Calculated properties

InF3(01-12), ligand transfer F* + HBr → Br* + HF, which hands Br to a top In atom (originally bonded to 6 F), 1.17 nm² cell
functional: r2SCAN+rVV10
remark: not checked against measurements
energy of the most strongly bound state found (relative to the separated reactants): -1.67 eV
reaction energy (from the most strongly bound state found to the separated products): 1.18 eV

thermal ALD of Ir on Ir(100) using Ir(EtCp)(CHD) and H₂, doses: 10 Pa for 2 s then 100 Pa for 10 s, with 5 s purges, chd: 1,3-cyclohexadiene
functional: a mean-field microkinetic model on optB88-vdW//rev-vdW-DF2 (worse than guessing on published processes)
remark: this model missed its lab check; the model has no sink for the precursor's carbon, so any that stays limits growth; self-limited growth
net Ir growth per cycle (300 °C): 0.63 atoms/nm²
net Ir growth per cycle (400 °C): 0.84 atoms/nm²